Simulation summary

When gaseous CrO2(OiPr)2 (name: diisopropoxodioxochromium) is calculated with ωB97M-V//ωB97X-D3(BJ), the chromium 3d content of the orbital containing the added electron in the relaxed negative ion is 63 %, the oxygen 2p content of the orbital containing the added electron in the relaxed negative ion is 29 %, the contribution from outside the free atoms' occupied shells to the extra electron's orbital in the optimised anion is 6 % and the r_rms (added-electron orbital, anion at its optimized geometry) is 1.3 Å.